DFT results

Compound & Case & Method & Result \\
\hline
the gas-phase protolysis Ti(CH3O)2Cl2 + CH3OH → Ti(CH3O)3Cl + HCl & - & ωB97X-D3(BJ) & bond length r(Ti–Cl) (reactant 1, reacting bond) 2.21 Å; Mayer bond order (MBO) of the reactive Ti–Cl bond in the first reactant 1.03; Hirshfeld atomic charge on titanium in reactant 1 0.55 e; r(H-O) for the reacting bond of reactant 2 0.96 Å; Mayer's bond order for the reacting hydrogen-oxygen bond in the second-listed reactant 0.98 \\
the reactant complex of the gas-phase protolysis Ti(CH3)Cl3 + N2H4 → Ti(NH2NH)(CH3)Cl2 + HCl & singlet & ωB97X-D3(BJ) & scissile Ti–Cl bond distance 2.23 Å; MBO of the Ti–Cl bond that breaks in the reaction 1.01; scissile H–N bond distance 1.02 Å; MBO of the H–N bond that breaks in the reaction 0.98; Ti-N internuclear distance for the bond formed in going from reactants to products 2.28 Å; Ti-N Mayer bond order (bond formed by the reaction) 0.41 \\